Simulation summary

compound; space group; case; functional; remark; result
triclinic BaPb2As2O8; P1; +2% biaxial strain in the (010) plane; PBEsol; -; "hole effective mass m_h* harmonically averaged over directions 1.585 m_0; strain energy E_s 3.325 meV per atom; mean biaxial stress (tension positive) 1.796 GPa"
SrPbZr2O6; Pmm2; -0.8% biaxial strain in the (010) plane; MACE-MPA-0 (machine-learned potential); -; V/N 15 Å³/atom
ScSb3Se2Te4; -; sheet, +4.8% uniaxial strain in its plane, at right angles to a shortest lattice vector, other dimensions held; PBE; -; computed smallest direct gap 0.837 eV
hexagonal Mn6IrPt; P-6m2; -; MACE-MPA-0 (machine-learned potential); -; bulk modulus 103 GPa
hexagonal LaMn3Si2; P6/mmm; spins ferromagnetic; PBE; doubtful: it includes the strain energy of another functional's geometry; heat of formation -0.4 eV/atom
orthorhombic Sr2CaTa3O9; Cmmm; -; PBE; -; N(E) within ~0.4 eV of E_F 0.221 states/eV per atom
monoclinic Cd3ZnSe2Te2; Cm; -1% uniaxial strain along [001]; r²SCAN; -; V/N 30 Å³/atom
TiYSc2O6; R32; at 15 GPa; PBE; -; maximum site-projected spin moment 0.860 μB
orthorhombic potassium tetrathioantimonate; -; +2% biaxial strain in the (001) plane; HSE06@PBE; -; computed smallest direct gap 3.220 eV
Al3BSb2As2; Pmm2; -; MACE-MPA-0 (machine-learned potential); -; V/N 24 Å³/atom
orthorhombic Hf2NbCN2; Imm2; -; PBEsol; -; V/N 11 Å³/atom
HfSi3N4; P4/mmm; -; optB88-vdW; doubtful: it includes the strain energy of another functional's geometry; heat of formation -0.2 eV/atom
tetragonal CaSrHf2O6; P4/mmm; -; MACE-MPA-0+D3(BJ) (machine-learned potential); -; "elastic stiffness constant C44 64.51 GPa; Poisson's ratio (Hill) 0.277; polycrystalline longitudinal sound velocity 6.484 km/s; transverse sound velocity v_t of the polycrystalline aggregate 3.600 km/s; θ_D from the mean sound velocity 497.8 K"
HfZrI4Cl4; P2; -; LDA; doubtful; conduction-band effective mass 2.22 m_0
rhombohedral SrSbSe3; R-3; -; PBE+D3; -; computed smallest direct gap 1.388 eV
trigonal TiPtS2Se2; P3m1; -; PBE+D3(BJ); -; heat of formation -0.8 eV/atom